First-principles data

monoclinic TiScLa₂S₆ (space group P2₁/c) by r2SCAN shifted to the HSE06 gap -> static index of refraction (electronic only) 2.64, electronic contribution to the dielectric constant 6.99, RI at 589 nm 2.82, static electronic birefringence 0.087, birefringence at a wavelength of 589 nm 0.198, energy at which direct absorption first reaches 1 per micrometre 1.95 eV
CuInZrSeS2 (space group Cmcm) by r2SCAN shifted to the HSE06 gap -> static index of refraction (electronic only) 3.26, electronic contribution to the dielectric constant 10.6, RI at 589 nm 3.84, static electronic birefringence 0.205, birefringence at a wavelength of 589 nm 0.810, energy at which direct absorption first reaches 1 per micrometre 1.25 eV
hexagonal CmCd₃P₃ (space group P6₃/mmc) by r2SCAN shifted to the HSE06 gap -> static index of refraction (electronic only) 3.38, electronic contribution to the dielectric constant 11.4, RI at 589 nm 4.36, static electronic birefringence 0.193, birefringence at a wavelength of 589 nm 0.380, energy at which direct absorption first reaches 1 per micrometre 1.61 eV
triclinic Na₂VSO₄F₃ (space group P1̄) by r2SCAN+U shifted to the HSE06 gap -> static index of refraction (electronic only) 1.54, electronic contribution to the dielectric constant 2.36, RI at 589 nm 1.55, static electronic birefringence 0.039, birefringence at a wavelength of 589 nm 0.043, Abbe number 61
cubic Bi₄Sr₁₂PN₃ (space group Im3̄m) by r2SCAN shifted to the HSE06 gap+SOC -> static index of refraction (electronic only) 3.25, electronic contribution to the dielectric constant 10.5, RI at 589 nm 3.30, energy at which direct absorption first reaches 1 per micrometre 0.55 eV, calculated absorption onset energy minus bandgap 0.01 eV, energy at which direct absorption first reaches 10 per micrometre 1.63 eV
tetragonal ZrHgLi₂F₈ (space group I4̄) by r2SCAN shifted to the HSE06 gap -> static index of refraction (electronic only) 1.57, electronic contribution to the dielectric constant 2.48, RI at 589 nm 1.59, static electronic birefringence 0.017, birefringence at a wavelength of 589 nm 0.018, Abbe number 65
triclinic C₁₆H₈F₆O₆S₂ (space group P1̄) by r2SCAN+rVV10 shifted to the HSE06 gap -> static index of refraction (electronic only) 1.81, electronic contribution to the dielectric constant 3.27, RI at 589 nm 1.93, static electronic birefringence 0.514, birefringence at a wavelength of 589 nm 0.667, energy at which direct absorption first reaches 1 per micrometre 2.54 eV
trigonal PaCrPdO₆ (space group P3̄1c) by r2SCAN shifted to the HSE06 gap -> static index of refraction (electronic only) 2.74, electronic contribution to the dielectric constant 7.53, RI at 589 nm 3.12, static electronic birefringence 0.158, birefringence at a wavelength of 589 nm 0.217, energy at which direct absorption first reaches 1 per micrometre 2.45 eV
orthorhombic InScZnTe₃ (space group Cmcm) by r2SCAN+rVV10 shifted to the HSE06 gap -> static index of refraction (electronic only) 3.39, electronic contribution to the dielectric constant 11.5, RI at 589 nm 4.32, static electronic birefringence 0.071, birefringence at a wavelength of 589 nm 0.289, energy at which direct absorption first reaches 1 per micrometre 1.57 eV
trigonal RbCs₂I₃ (space group P3̄m1) by r2SCAN shifted to the HSE06 gap+SOC -> static index of refraction (electronic only) 1.70, electronic contribution to the dielectric constant 2.89, RI at 589 nm 1.74, static electronic birefringence 0.002, birefringence at a wavelength of 589 nm 0.002, Abbe number 26
argyrodite Ag₈GeS₆ by r2SCAN shifted to the HSE06 gap -> static index of refraction (electronic only) 2.73, electronic contribution to the dielectric constant 7.45, RI at 589 nm 3.02, static electronic birefringence 0.057, birefringence at a wavelength of 589 nm 0.047, energy at which direct absorption first reaches 1 per micrometre 1.69 eV
monoclinic YSmRb₂Se₄ (space group P2/m) by r2SCAN+rVV10 shifted to the HSE06 gap -> static index of refraction (electronic only) 2.27, electronic contribution to the dielectric constant 5.14, RI at 589 nm 2.41, static electronic birefringence 0.109, birefringence at a wavelength of 589 nm 0.152, energy at which direct absorption first reaches 1 per micrometre 3.35 eV